HfTi3Si8 in Amm2, neutral Si vacancy (next to 2 Hf, 4 Si and 2 Ti), 36-atom cell by r²SCAN -> mean outward displacement of first-shell atoms from the defect site -0.002 Å, maximum host-atom displacement Δr_max 0.097 Å
Os in P63/mmc, neutral Os vacancy, 36-atom cell by r²SCAN -> mean outward displacement of first-shell atoms from the defect site -0.001 Å, maximum host-atom displacement Δr_max 0.025 Å
Li2TaNbO6 in R3, no. 146, V_{O}^{0} center (site 2 of 2), 40-atom simulation cell by GGA-PBEsol -> mean outward displacement of first-shell atoms from the defect site 0.054 Å, maximum host-atom displacement Δr_max 0.130 Å
V3Mn3Ga2N2 in P-4m2, no. 115, Mn_{Ga}^{0} center (next to 4 Mn and 8 V), 40-atom simulation cell by GGA-PBE -> mean outward displacement of first-shell atoms from the defect site -0.060 Å, maximum host-atom displacement Δr_max 0.118 Å
spinel Zn2SnO4 in Fd-3m, neutral Sn vacancy, 28-atom cell by r²SCAN -> mean outward displacement of first-shell atoms from the defect site 0.224 Å, maximum host-atom displacement Δr_max 0.239 Å
Ga4Te2SeS in P3m1, no. 156, V_{S}^{0} center, 32-atom simulation cell by PBE+D3(BJ) -> mean outward displacement of first-shell atoms from the defect site 0.434 Å, maximum host-atom displacement Δr_max 0.798 Å
TaW2MoSe8 in Pmm2, no. 25, W_{Se}^{0} center (site 1 of 4), 24-atom simulation cell by r2SCAN+rVV10 -> mean outward displacement of first-shell atoms from the defect site -0.059 Å, maximum host-atom displacement Δr_max 0.099 Å
GeSc2Te4 in I-4m2, no. 119, V_{Sc}^{0} center (site 1 of 2), 35-atom simulation cell by r²SCAN -> mean outward displacement of first-shell atoms from the defect site 0.062 Å, maximum host-atom displacement Δr_max 0.122 Å